DFT results

Q: What does r²SCAN give for Lu substituting for Y (next to 4 P) in Y4AsP2 (P21/m) (1 in 16)?
A: The average DOS within approximately ±0.4 eV of the Fermi level is 0.536 states/eV per atom.

Q: What does GGA-PBEsol give for Ir<sub>2</sub>Pt(0001) surface (P-3m1) (6.7 Å film)?
A: The average DOS within approximately ±0.2 eV of the Fermi level is 1.662 states/eV per atom.

Q: What does HSE give for a Be-for-Al substitution (site 2 of 2) in Ga<sub>2</sub>Al<sub>2</sub>As<sub>3</sub>Sb (P3m1) (1 in 8)?
A: The calculated widest gap in the density of states around E<sub>F</sub> is 0.803 eV and the calculated E<sub>gap</sub> (HOMO-LUMO) is 0.000 eV.

Q: What does GGA-PBEsol give for Hf<sub>4</sub>GaSi (I422)?
A: The average DOS within approximately ±0.4 eV of the Fermi level is 0.763 states/eV per atom, the arithmetic mean of the Voigt and Reuss shear moduli is 83.58 GPa, the isotropic Young's modulus in the Voigt–Reuss–Hill (VRH) scheme is 208.3 GPa, the C11 is 220.1 GPa, the C12 is 87.40 GPa and the C13 is 92.91 GPa.

Task: estimate the LDA+U result for a W-for-Mo substitution in vanadyl molybdate (P4/n) (1 in 4) (remark: doubtful).
Answer: total magnetization of the cell 4.002 Bohr magnetons

Q: What does GGA-PBEsol give for a Zn-for-In substitution in InCoF<sub>6</sub> (R-3) (1 in 4)?
A: The average DOS within approximately ±0.4 eV of the Fermi level is 0.473 states/eV per atom, the DOS spin polarization near E<sub>F</sub> is -81.63 %, the total magnetization of the cell is 17 Bohr magnetons and the largest on-site spin moment is 3.142 Bohr magnetons.

Task: estimate the HSE result for a neutral K vacancy in K2RuBr6 (C2/m) (36-atom cell).
Answer: calculated E<sub>gap</sub> (HOMO-LUMO) 0.475 eV, total magnetization of the cell 9 Bohr magnetons and largest on-site spin moment 2.126 Bohr magnetons

Q: What does GGA-PBEsol give for a thin (110)-oriented layer of ZrCu<sub>2</sub>In (about 9 Å thick, with Au for the outermost Cu)?
A: The calculated bandgap energy is 0.0 eV.

Task: estimate the HSE result for BaTlAs(11-20) surface (P3m1) (9.2 Å film).
Answer: calculated E<sub>g</sub> (direct) 1.192 eV

Q: What does HSE give for a Sb-for-Se substitution (3-fold site) in LaCuSe<sub>2</sub> (P2<sub>1</sub>/c) (1 in 16)?
A: The calculated widest gap in the density of states around E<sub>F</sub> is 1.205 eV and the calculated E<sub>gap</sub> (HOMO-LUMO) is 0.000 eV.

Task: estimate the HSE result for a Fe-for-Ti substitution in D022 titanium trialuminide (1 in 9) (remark: doubtful).
Answer: substitution energy 1.5 eV

Q: What does r²SCAN give for a Hf-for-Y substitution in lithium yttrium tetrafluoride (I4<sub>1</sub>/a) (1 in 4)?
A: The total magnetization of the cell is 1 Bohr magnetons and the largest on-site spin moment is 0.487 Bohr magnetons.